First-principles data

α-cristobalite SiO₂(101) surface with 4.9 Si-CH₃ groups per nm², surface C atom (bonded to 3 H, and to O of the adsorbate; 1.4 Å above the adsorbate-free surface's top heavy atom) beside reacted O3 (turned into CH3O3 (with CH3 from the slab, on Si)), adsorbate coverage of 0.61 per nm² by r2SCAN+rVV10 (remark: other products may be lower) -> bond length C-H 1.09 Å, bond length C-O (to the adsorbate) 1.42 Å